Calculated properties

amorphous InGaZnO4, O atom (bonded to 2 Ga and 1 Zn; 2.92 Å from the defect) at an O vacancy holding one H (charge -1; as H on metal; the missing O was bonded to 1 Ga and 3 Zn; nearest metals Zn at 1.8 Å, Zn at 1.9 Å, Zn at 2.0 Å, Ga at 3.0 Å and In at 3.3 Å) by LAK on r2SCAN geometries (remark: such values missed their lab check; a learned potential made the glass; it may ionize in a larger cell; metals trap two of the electrons, and in HSE06 such forms are almost never as stable as charge +1; the sign means little, as η is near 1) -> quadrupole coupling C_Q of ¹⁷O 4.46 MHz
a-InGaZnO (In:Ga:Zn = 1:1:2), O atom (bonded to 1 In, 2 Ga and 1 Zn at 1.85 to 2.33 Å), defect-free, quenched sample 3 by HSE06 on r2SCAN geometries (remark: such values missed their lab check; a learned potential made the glass) -> quadrupole coupling C_Q of ¹⁷O 3.48 MHz
AlN(0001), with three F for every four top Al atoms, reaction AlCl2* + F* + SiCl4(g) → AlCl3* + SiFCl3(g) at a top Al atom (originally bonded to 3 N and 3 F), 1.33 nm² cell by rev-vdW-DF2//r2SCAN+rVV10 (remark: not checked against measurements; the polar slab has an unscreened field) -> reaction energy of the ligand's uptake -0.46 eV
a-In-Ga-O (cation ratio In:Ga = 3:1), O atom (bonded to 4 In; 3.67 Å from the defect) at an O vacancy (charge +2; the missing O was bonded to 3 In and 1 Ga; nearest metals In at 2.2 Å, Ga at 2.3 Å, In at 2.3 Å, In at 2.8 Å and Ga at 3.1 Å) by LAK on r2SCAN geometries (remark: such values missed their lab check; a learned potential made the glass) -> quadrupole coupling C_Q of ¹⁷O 2.01 MHz
beta-trisilicon tetranitride, Li interstitial defect (Li_i), charge +1, no free-carrier scattering, 1e20 defects/cm³, averaged over directions by PBEsol (partly with r2SCAN force constants) + T-matrix and Boltzmann transport (remark: the same calculation in r2SCAN missed its lab check on dopants that give free carriers; the defect's scattering is probably a little low; this method makes the pure crystal's conductivity far too high; rough, as an atom is too loosely held to be harmonic) -> lattice thermal conductivity at 200 K 234 W/(m K), lattice thermal conductivity at 400 K 98.1 W/(m K), lattice thermal conductivity at 600 K 60.8 W/(m K)
vanadium disilicide (VSi2) (#180), Cu-for-Si substitution (Cu_Si) by DFT-PBEsol (remark: not checked against measurements) -> formation energy relative to that of Cu's most stable site (extreme V-rich limit, where a native defect costs no energy) 0.00 eV, formation energy relative to that of Cu's most stable site (extreme Si-rich limit, where a native defect costs no energy) 2.53 eV, formation energy relative to that of Cu's most stable site (chemical potentials midway between their two extremes) 0.00 eV
wurtzite AlN doped with 50% Sc on the cation sites, with the dopants aligned in continuous columns along the c axis, stress-free, Al24Sc24N48 cell by r2SCAN+rVV10 -> density 3.456 g/cm³, effective polar phonon frequency (perpendicular to c) 596 cm-1, effective polar phonon frequency (along c) 418 cm-1
TiN(001)/amorphous HfO2/TiN(001) with an excess of 5.2 O atoms nm⁻², interstitial F (2.5 Å into the amorphous HfO2 from the electrode's outer plane; nearest its centre are F at 0.0 Å, Hf at 2.1 Å and Hf at 2.1 Å) in a stack by PBEsol on r2SCAN geometries (remark: atoms' shifts narrowly missed their lab check; one small model of the interface; the stack has a lower, rebuilt form; includes a wider rearrangement of the stack; atoms move off their sites) -> initial-state O 1s binding-energy shift caused by the defect (one atom 2.8 Å from the defect's centre, the lower in value of 2 sorts there) -0.20 eV, initial-state O 1s binding-energy shift caused by the defect (one atom 2.8 Å from the defect's centre, the higher in value of 2 sorts there) -0.01 eV, initial-state N 1s binding-energy shift caused by the defect (one atom 2.9 Å from the defect's centre) 0.06 eV, initial-state O 1s binding-energy shift caused by the defect (one atom 3.0 Å from the defect's centre) 0.00 eV, initial-state N 1s binding-energy shift caused by the defect (one atom 3.1 Å from the defect's centre) 0.10 eV, initial-state O 1s binding-energy shift caused by the defect (one atom 3.1 Å from the defect's centre) -0.16 eV
H2O* dissociation to OH* + H* over ε-TaN(10-11) with N termination by rev-vdW-DF2 -> O-H distance in the transition state (breaking bond) 1.17 Å, magnitude of the transition state's imaginary frequency (rigid slab) 925 cm-1, net Bader charge on the adsorbate in the transition state -0.08 e, zero-point correction to the forward barrier -0.13 eV
a-HfO2 (6.7 OH/nm²), reaction C4H4N* + H2O → pyrrole + OH* at a full inhibitor layer of pyrrole (bound by pyrrole + OH* → C4H4N* + H2O; 3.3 per nm²), 1.19 nm² cell by optB88-vdW//r2SCAN+rVV10 (remark: r2SCAN+rVV10 missed its lab check on layers' densities and losses; one patch of a glass that a learned potential made) -> reaction energy (from the separated reactants to the adsorbed products) -1.20 eV, reaction energy (from the separated reactants to the separated products) -0.23 eV, desorption energy of the gaseous product 0.97 eV
interstitial H in amorphous Ga-Zn oxide (Ga:Zn = 1:5), 150-atom sample no. 2 by HSE06 + transition-state theory with r2SCAN prefactors (remark: a learned potential made the glass; the activation energy is too high, to judge by measurements) -> log10 of the defect's diffusivity in cm²/s (at 100 °C, Fermi level at the conduction band minimum, with trapping at charge -1) -18.3, log10 of the defect's diffusivity in cm²/s (at 200 °C, Fermi level at the conduction band minimum, with trapping at charge -1) -14.7, log10 of the defect's diffusivity in cm²/s (at 300 °C, Fermi level at the conduction band minimum, with trapping at charge -1) -12.4, log10 of the defect's diffusivity in cm²/s (at 400 °C, Fermi level at the conduction band minimum, with trapping at charge -1) -10.7
Ni(CH3N(CH3)CH2CHN(CH3)CH3)* on Si-terminated NiSi2(111) by rev-vdW-DF2 (remark: this method missed its lab check) -> formation energy (against Ni(s), CH4(g), NH3(g) and H2(g)) 4.20 eV